Compound  Space group  Case  Method  Remark  Result
fluorinated m-HfO$_{2}$(-111) with 18.3 F/nm²  -  ligand transfer F* + SiBr4 → Br* + SiFBr3, which hands Br to a top Hf atom (originally bonded to 5 F and 3 O), cell area 1.31 nm²  rev-vdW-DF2//r2SCAN+rVV10  r2SCAN+rVV10 missed its lab check on barriers; a higher saddle may lie on the way; a lower path may exist; the starting site has a lower form; the surface is metastable, as it has a lower form  E$_{a}$ from the adsorbed state 1.25 eV; E$_{TS}$ relative to the separated reactants 0.87 eV; reverse reaction barrier with the products still adsorbed 0.43 eV
the reaction HCHO* → HCO* + H* on Rh(111) precovered with 1.9 (EtCp) per nm²  -  1.57 nm² cell  rev-vdW-DF2  this method missed its lab check on clean surfaces' barriers  activation energy (E$_{a}$) relative to the adsorbed reactant state 0.10 eV; reverse reaction barrier with respect to separately adsorbed products 0.77 eV
gas-phase ligand exchange Al(CH3CH(CH3)O)(CH3)2 + Ga(CH3)3 → Al(CH3)3 + Ga(CH3CH(CH3)O)(CH3)2  -  -  CCSD(T)//ωB97X-D3(BJ)  not checked against measurements  Δ$_{r}$H(298 K) 56.6 kJ/mol
aqueous [Hf(C4H6NO4)(OH)3(H2O)2]  -  octahedral, singlet, ligand bound by 1 carboxyl O, protonated at amine N; ligand, in any protonation state: L-aspartate  ωB97M-V/SMD//B3LYP-D4 with 12 explicit outer waters  -  total outer-water charge (IAO) -0.15 e
ZnInGaO$_{4}$  R3m, rhombohedral  zinc-site cerium (Ce$_{Zn}$), ordered host, defect charge +2, carrier scattering of phonons omitted, direction-averaged  HSE06 (partly with r2SCAN force constants) + T-matrix and Boltzmann transport  the same calculation in r2SCAN missed its lab check on dopants that give free carriers; the defect's scattering is probably a little low; the real, disordered material conducts heat much less well  defect density required to reduce the lattice thermal conductivity by 10% at room temperature 9.2e+18 per cm³; defect density required to reduce the lattice thermal conductivity by 50% at room temperature 2.1e+20 per cm³
gas-phase ligand exchange between NiCl$_{2}$ and SiH$_{2}$Cl$_{2}$ to form NiHCl and SiHCl$_{3}$  -  -  r2SCAN-D4//ωB97X-D3(BJ) (ωB97X-V for some structures)  not checked against measurements  H(TS) − H(separated reactants) at 298 K for triplet step 1 of 2 8.1 kJ/mol
monoclinic ZrO$_{2}$  P2$_{1}$/c, monoclinic  defect pair of zirconium-site germanium and zirconium-site magnesium (Ge$_{Zr}$–Mg$_{Zr}$), charge -2, atom: Ge with 6 O at 1.83 to 2.18 Å, part of the defect  PBEsol ΔSCF on r2SCAN geometries  such values missed their lab check  Ge 2p BE shift referenced to the germanium-on-zirconium defect with charge 0 -0.39 eV
α-cristobalite SiO$_{2}$(101) surface with 2.4 OSi(CH3)3 and 2.4 OH groups per nm²  -  N atom (in a molecule with no bond to the surface; bonded to C and N; accepting an H bond from O) of intact adsorbed 1,2,4-triazole, adsorbed at an areal density of 0.61/nm²  r2SCAN on r2SCAN+rVV10 geometries  one of several forms of this termination  Bader atomic charge q(N) in the electronic ground state -0.75 e; final-state partial charge on N from Bader analysis, including the charge of the core hole -0.76 e; screening electrons gained by the adsorbate with the core hole (Bader count, which overstates charge transfer) 0.12
RuH$_{2}$(PF$_{3}$)$_{4}$(ads) on RuAl(100) (Al-term., 2.5 CH$_{3}$/nm² preadsorbed)  -  A = 1.61 nm²  RPBE//rev-vdW-DF2  the same calculation in rev-vdW-DF2 missed its lab check on clean surfaces; an adsorbed state may be short-lived  E$_{ad}$ (negative = bound) 0.38 eV
amorphous phase of In-Ga-Zn-O with 1:2:1 cation stoichiometry  -  O atom (bonded to 2 Ga and 1 Zn; 3.48 Å from the defect) at an O vacancy holding two H (charge 0; as two H on metals; the missing O was bonded to 2 In, 1 Ga and 1 Zn; nearest metals Zn at 2.1 Å, In at 2.2 Å, Ga at 2.3 Å, In at 2.4 Å and In at 3.3 Å)  DFT (r2SCAN)  such values missed their lab check; a learned potential made the glass  oxygen-17 quadrupolar coupling C_Q 4.89 MHz; EFG tensor asymmetry 0.37
amorphous Ga-Zn mixed oxide with a molar Ga-to-Zn ratio of 1:5  -  Zn atom (bonded to 4 O; 2.82 Å from the defect) at interstitial H (charge -1; as H on metal; nearest metals Zn at 1.7 Å, Zn at 1.8 Å, Zn at 2.8 Å, Zn at 3.3 Å and Zn at 3.4 Å)  DFT (r2SCAN)  not checked against measurements; a learned potential made the glass; usually not the lowest form at this charge; without the cell's charged background, about 0.2 eV higher per unit of positive charge; with the core hole its sign may differ  Zn 1s BE shift (initial state only) vs. mean Zn BE of the defect-free film -0.12 eV; initial-state contribution to the Zn 1s binding energy shift, referenced to the same atom with no defect present 0.01 eV
N$_{2}$H$_{4}$* → NH$_{2}$NH* + H* on Ir(211) precovered with 1.8 CH$_{2}$CHCH$_{2}$/nm²  -  A = 1.09 nm²  RPBE//rev-vdW-DF2  not checked against measurements  reaction energy E$_{rxn}$, non-interacting separate adsorbates -0.69 eV
O-vacancy defect near the interface of an amorphous La$_{2}$O$_{3}$ film on amorphous HfO$_{2}$  -  a-La$_{2}$O$_{3}$, 3.5 Å from interface 1, 4-La-bonded site, E$_{F}$ at a-La$_{2}$O$_{3}$ VBM, chemical potential from the O$_{2}$ molecule  DFT (r2SCAN)  one site in one model; includes a wider rearrangement of the stack; not converged with the cell's size; not checked against measurements  ΔE$_{f}$, charge state +1 3.03 eV
amorphous In-Ga mixed oxide with a molar In-to-Ga ratio of 1:1  -  O atom (bonded to 1 In and 3 Ga; 2.95 Å from the defect) at an O vacancy holding two H (charge +2; as one H on metal and a hydroxyl; the missing O was bonded to 3 Ga; nearest metals Ga at 1.9 Å, Ga at 2.0 Å, Ga at 2.4 Å, In at 3.3 Å and Ga at 3.3 Å)  DFT (r2SCAN)  not checked against measurements; a learned potential made the glass; without the cell's charged background, about 0.2 eV higher per unit of positive charge; with the core hole its sign may differ  O 1s BE shift (initial state only) vs. mean O BE of the defect-free film 0.20 eV; initial-state contribution to the O 1s binding energy shift, referenced to the same atom with no defect present -0.21 eV
pristine GaAs(110)  -  recoil ejection of Ga from the surface, Ga knocked outward at 0° to the surface normal, starting 0.66 Å below the highest atom, 3 Ga-As bonds to the substrate, 1.35 nm² supercell at 0 K  HSE06 on r2SCAN geometries  not checked against measurements  vertical dissociation energy for removing a neutral gallium atom at fixed geometry 5.75 eV
HfSi2  Cmcm  free-standing 0.82 nm diameter [001] nanowire, 12 atoms per repeat, as Hf4Si8  DFT (r2SCAN)  this method missed its lab check on elements' work functions; magnetic here, unlike the bulk, perhaps spuriously  work function 4.14 eV
ordered AlSb$_{0.75}$As$_{0.25}$  P-43m, cubic  aluminum-site gold (Au$_{Al}$), alloy with ordered site occupancies  r2SCAN+rVV10 with HSE06 band edges  such peaks were too low in GaN  PL peak position for radiative electron capture by the 0 charge state 0.75 eV
outward diffusion of C at the Ti(0001) surface  -  1.9 C atoms/nm², from its most stable site up to 2.15 Å deep to that on the surface  rev-vdW-DF2 + harmonic transition-state theory  this method missed its lab check; magnetic, but relaxed without spin  base-10 logarithm of the rate constant in s⁻¹ at 200 °C 4.1; base-10 logarithm of the rate constant in s⁻¹ at 300 °C 5.7; base-10 logarithm of the rate constant in s⁻¹ at 400 °C 6.8
step Al(N,N'-dimethylacetamidinate)(CH$_{3}$)* → Al(CH$_{3}$)* + N,N'-dimethylacetamidinate* on Al-terminated Ni$_{2}$Al$_{3}$(10-11)  -  Me-amd: N,N'-dimethylacetamidinate  harmonic transition-state theory on r2SCAN+rVV10//rev-vdW-DF2  the same calculation in rev-vdW-DF2 missed its lab check on barriers  log10 of the forward rate constant in s⁻¹ at 200 °C 4.2; log10 of the forward rate constant in s⁻¹ at 300 °C 5.9; log10 of the forward rate constant in s⁻¹ at 400 °C 7.1; log10 of the reverse rate constant in s⁻¹ at 300 °C, per site at unit coverages 3.9
rutile SnO$_{2}$  -  oxygen-site nitrogen (N$_{O}$), N↑ − N↓ equivalent to 1 μB at q = +4 and 2 μB at q = +3, higher-lying local minimum at q = +3  DFT (r2SCAN)  it has rearranged away from the named sites; the same atoms are lower as another defect; one charge is never the lowest (negative U); this method missed its lab check  transition level ε(+4/+3) measured from the VBM 1.27 eV; transition level ε(+4/+3) measured down from the CBM 0.51 eV
(111)-oriented TiN with one NH on every N site of the next growth layer  -  Si atom (in ClH2Si; bonded to 2 H and Cl, and to N of the surface) of the adsorbed product of the step N-H* + SiH2Cl2 → N-SiH2Cl* + HCl, adsorbed at an areal density of 1.08/nm²  r2SCAN ΔSCF on r2SCAN+rVV10 geometries  not checked against measurements; an idealized termination; the product may have lower forms  Si 2p3/2 CLS (reference: Si bonded to 2 H and 2 Cl in SiH$_{2}$Cl$_{2}$ gas, adsorbate-free surface WF added) -4.71 eV; initial-state ΔBE of Si 2p3/2 (reference: Si bonded to 2 H and 2 Cl in SiH$_{2}$Cl$_{2}$ vapor, work function of the adsorbate-free surface added) -2.37 eV; final-state (screening) part of the Si 2p3/2 shift (relative to Si bonded to 2 H and 2 Cl in gaseous SiH2Cl2, after adding the adsorbate-free surface's work function) -2.34 eV
reaction SiH2Cl2* → SiH2Cl* + Cl* on Si-terminated PtSi(011) (axes b < a < c) precovered with 6.3 Cl per nm²  -  A = 1.58 nm²  rev-vdW-DF2  this method missed its lab check on clean surfaces' barriers; the surface itself rearranges; the barrier may be too high, as the path starts above the reactants' lowest state; the layer rearranges into a higher form than its reference, and a lower one may exist  activation energy (E$_{a}$) relative to the adsorbed reactant state 2.20 eV
4H-SiC  P6$_{3}$mc, hexagonal  defect pair of silicon-site gallium and silicon-site vanadium, 4H polytype, charge -1, spin 1/2, on the hexagonal site of Si and the quasi-cubic site of Si, about Cs symmetry, nucleus: V with 4 C at 1.92 to 1.98 Å, part of the defect and with the most spin  r2SCAN on HSE06 geometries  transition-metal guests' couplings missed their lab check; the orbital term is left out, and may be large  ⁵¹V isotropic HFCC -14.8 MHz; axial anisotropy (A$_{∥}$ − A$_{iso}$)/2 of the ⁵¹V hyperfine tensor -81.3 MHz
substitutional nitrogen (N_O) near the interface in an amorphous HfO$_{2}$-on-In$_{3}$GaZn$_{2}$O$_{8}$ stack, both layers amorphous  -  interface 1, depth 6.4 Å into a-In$_{3}$GaZn$_{2}$O$_{8}$, CN(Ga) = 1, CN(In) = 2, CN(Zn) = 1  hybrid DFT (HSE06)  one site in one model; a metastable level; the glass itself may hold the carrier; this method missed its lab check; includes rebonding  Franck–Condon (vertical) transition level from charge 0 to -1, above E$_{v}$ of a-In$_{3}$GaZn$_{2}$O$_{8}$ 2.98 eV; relaxation energy after the vertical transition from charge 0 to -1 1.25 eV; Franck–Condon (vertical) transition level from charge -1 to 0, above E$_{v}$ of a-In$_{3}$GaZn$_{2}$O$_{8}$ 0.57 eV; relaxation energy after the vertical transition from charge -1 to 0 1.16 eV; ΔQ (0/-1) 9.1 amu^½ Å
pristine Al(111)  -  F atom (bonded to C; F-C 1.34 Å; one of 2 alike) of intact adsorbed hexafluorobutadiene, adsorbed at an areal density of 0.91/nm²  PBEsol ΔSCF on r2SCAN+rVV10 geometries  not checked against measurements; at best metastable, as a reacted form is lower  E$_{B}$(F 1s) plus adsorbate-free surface work function, minus E$_{B}$ of F bonded to C in gaseous C$_{4}$F$_{6}$ (F–C 1.35 Å) -2.71 eV
amorphous Ga2O3  -  O atom (bonded to 4 Ga at 1.91 to 2.28 Å), defect-free, quenched sample 6  HSE06 on r2SCAN geometries  such values missed their lab check; a learned potential made the glass  oxygen-17 quadrupolar coupling C_Q 3.98 MHz
alpha-GaN  -  defect pair of nitrogen-site fluorine and gallium-site manganese (F$_{N}$–Mn$_{Ga}$), minimum-energy configuration at every charge state  hybrid DFT (HSE06)  not checked against measurements  relaxation volume of the defect with charge +1, electron chemical potential at the VBM 8.7 Å^3; relaxation volume ΔV$_{rel}$ of the +1 charge state, Fermi energy at the conduction band edge 14.8 Å^3; biaxial strain coefficient of the formation energy ((001) plane, tensile strain positive) in charge state +1, Fermi energy at the valence-band maximum -194 meV/%; dE_f/dε for uniaxial stress ∥ [100] (ε > 0 in tension, q = +1, E$_{F}$ = E$_{VBM}$, min. over orientations) -71 meV/%; strain coefficient of the formation energy (tension positive) for uniaxial loading along [100] with free lateral relaxation, most positive over orientations, charge +1, Fermi level at E$_{V}$ -63 meV/%
tetragonal (P42/nmc) Hf$_{0.5}$Zr$_{0.5}$O$_{2}$ co-doped with 6.25 at.% Sr and 12.5 at.% Ta (cation basis)  -  zero external stress, random alloy modelled by one Hf$_{13}$Zr$_{13}$Ta$_{4}$Sr$_{2}$O$_{64}$ SQS  r2SCAN+rVV10  not checked against measurements; the tetragonal cell is distorted, and is tetragonal only on average  smallest of the three pseudocubic lattice parameters 5.106 Å; second-longest pseudocubic lattice parameter 5.122 Å; length of the longest pseudocubic cell edge 5.152 Å
periclase (MgO)  -  magnesium-site hafnium (Hf$_{Mg}$), charge 0, spin 1, about C2h symmetry, nucleus: O with 6 Mg at 2.07 to 2.11 Å, 4.74 Å from the atom with the most spin, mean of 4 alike  DD-PBE0 on HSE06 geometries  -  ¹⁷O isotropic hyperfine coupling constant -2.48 MHz; anisotropic ¹⁷O hyperfine coupling constant b (A∥ = a + 2b) -0.15 MHz; ¹⁷O NQCC 0.41 MHz; N↑ − N↓ in the atom's Voronoi cell 0.002 electrons
the reaction ZrI* → Zr* + I* on Al-terminated D023-ZrAl3(110)  -  -  harmonic transition-state theory on r2SCAN+rVV10//rev-vdW-DF2  the same calculation in rev-vdW-DF2 missed its lab check on barriers  log10 of the forward rate constant in s⁻¹ at 200 °C 1.4; log10 of the forward rate constant in s⁻¹ at 300 °C 3.3; log10 of the forward rate constant in s⁻¹ at 400 °C 4.6; log10 of the reverse rate constant in s⁻¹ at 300 °C, per site at unit coverages 8.9
unsupported 6-cation-layer Hf$_{0.5}$Zr$_{0.5}$O$_{2}$ (100) slab cleaved from the centrosymmetric orthorhombic Pbcn phase  -  orientation given in the axes of a 4.9 × 5.7 × 5.2 Å cell, Hf planes alternating with Zr planes, 1 HF per surface, in-plane cell area 30 Å²  r2SCAN+rVV10  not checked against measurements  specific surface energy (mean of both faces, relative to the crystal and free HF at 0 K) 0.78 J/m^2; excess energy over the bulk monoclinic (P21/c) polymorph and free HF molecules at 0 K 373.9 meV per cation; parent-crystal ΔE vs. bulk monoclinic (P21/c) 131.9 meV per cation
near-interfacial V_O defect with one H atom added, a-Al$_{2}$O$_{3}$ on a-In$_{3}$GaZn$_{2}$O$_{8}$  -  1.3 Å from interface 1 on the amorphous Al$_{2}$O$_{3}$ side  hybrid DFT (HSE06)  one site in one model; the defect moves or rebonds away from this site; a lower state of another sort isn't counted; a lower structure may be missing; the passivant doesn't stay bonded at the defect; includes a wider rearrangement of the stack; not checked against measurements  ΔE$_{pass}$ relative to H$_{2}$ molecules, E$_{F}$ at mid-gap of a-In$_{3}$GaZn$_{2}$O$_{8}$ (negative = exothermic) -2.16 eV